| formula | symmetry | case | method | computed minimum direct energy gap [eV] |
|---|---|---|---|---|
| trigonal ordered Mg0.5Hg0.5Se (11-20) surface | P3m1 | film thickness 8.5 Å | PBE+D3 | 1.544 |
| zinc-blende Si0.5Ge0.5 (110) surface | - | hydrogen-terminated film, 17.7 Å thick | DFT (PBEsol) | 0.741 |